Simulation summary

PET-OMat-S (machine-learned potential) gives NiPdB2 (#31) an enthalpy of formation of -0.08 eV per atom.
HSE06 predicts that Rh9V2Ti (#164) has an enthalpy of formation of -0.61 eV per atom.
LDA predicts that Sn2In3 (#164) has an enthalpy of formation of 0.03 eV per atom.
PBEsol predicts that Au3Rh2 (#139) has an enthalpy of formation of 0.19 eV per atom.
r²SCAN+rVV10 gives MnPbSeTe (Pmn21) (remark: not the ground state) an enthalpy of formation of -0.61 eV per atom.
PET-OMat-S (machine-learned potential) gives Mg2ZrCu (I4/mmm) an enthalpy of formation of -0.07 eV per atom.
HSE06 predicts that AlSc6N7 (#71) has an enthalpy of formation of -1.94 eV per atom.
PBEsol gives AgCa2LiF6 (#146) an enthalpy of formation of -3.05 eV per atom.
LAK gives ZrNiGe (P-62m) (remark: doubtful: it includes the strain energy of another functional's geometry) an enthalpy of formation of -0.67 eV per atom.
r²SCAN+SOC gives Mg4PdAg (P4/mmm) an enthalpy of formation of -0.34 eV per atom.
PBEsol gives NbCrBa2S6 (#225) (remark: not the ground state) an enthalpy of formation of -1.38 eV per atom.
r²SCAN gives Zn2CuSi (#25) an enthalpy of formation of 0.19 eV per atom.
r²SCAN predicts that TaLaN2O (#26) has an enthalpy of formation of -2.24 eV per atom.
As measured, NiP2 (C2/c) has a formation enthalpy of -40 kcal/mol (298 K). PBEsol gives monoclinic nickel diphosphide an enthalpy of formation of -0.43 eV per atom.
LDA gives ThCr2Si2-type Co2ScSi2 an enthalpy of formation of -0.90 eV per atom.
LDA predicts that Ga5NP4 (#44) (remark: doubtful: it includes the strain energy of another functional's geometry) has an enthalpy of formation of -0.40 eV per atom.